Q: What does PBEsol give for a neutral V-on-Ti antisite (site 2 of 4) in ZrTi4VN6 (P1) (36-atom cell, from the pure elements)?
A: The energy of formation is 1.57 eV.

Task: estimate the PBEsol result for a neutral vacancy on the Si sublattice (site 4 of 4) in monoclinic Ge$_{3}$Si (Pm) (Si-rich limit, 64-atom supercell) (remark: doubtful).
Answer: energy of formation 2.40 eV

Task: estimate the r2SCAN+SOC result for a neutral Pt antisite on the In site in cubic ZrPtPdIn (F$\bar{4}$3m) (32-atom host supercell, chemical potentials taken from the elemental phases) (remark: doubtful: it includes the strain energy of another functional's geometry).
Answer: energy of formation 0.21 eV

Task: estimate the PBEsol result for a neutral vacancy on the Nb sublattice in hexagonal Zr$_{3}$Nb$_{2}$Ge$_{3}$ (P6$_{3}$/mcm) (32-atom host supercell, chemical potentials taken from the elemental phases).
Answer: energy of formation 2.21 eV